Simulation summary

With r2SCAN, we obtain for AlGaIn4As6 (space group P3m1) a density of 5.240 g cm⁻³, an average nearest-neighbor distance ⟨d_NN⟩ of 2.548 Å, a unit-cell parameter a of 4.204 Å, a unit cell dimension c of 20.82 Å and an average As-site bond length (first coordination sphere) of 2.582 Å.